Computed values

Compound & Space group & System & Theory & Lowest zone-center optical phonon frequency (negative if imaginary) [cm^-1] \\
\hline
PbSiP2 & P3m1, no. 156 & - & PBE+D3(BJ) & 57.14 \\
In3P2As & Imm2, no. 44 & - & PET-OMat-S+D3(BJ) (machine-learned potential) & 54.45 \\
Ti2W2C3N & Fmm2, no. 42 & - & MACE-MPA-0 (machine-learned potential) & 138.3 \\
MgPbBi2 & P4/mmm, no. 123 & - & PET-OMat-S (machine-learned potential) & 20.58 \\
SnPtS4 & C2/m & +3% biaxial strain in the (001) plane, other dimensions held & PBE+D3(BJ) & 94.82 \\
MnFe3 & Pm-3m, no. 221 & +1% biaxial strain in the (001) plane & MEAM (force field) & 127.8 \\
wurtzite CuCl & - & - & GFN1-xTB (tight binding) & 50.84 \\
B2 ScRu & - & -3% uniaxial strain along [110] & DFT (PBE) & 200.7 \\
W2SeTe3 & P3m1 & at 1.5 GPa & PBE+D3(BJ) & 31.93 \\
Nb5Pt3Si8 & Pm, no. 6 & - & PET-OMAD-S (machine-learned potential) & 56.62 \\
β1-NiZn & - & +3% biaxial strain in the (001) plane & DFT (PBE) & 215.8 \\
ordered Sn1.5Ge0.5C & C222_1, no. 20 & - & MACE-MPA-0 (machine-learned potential) & 70.00 \\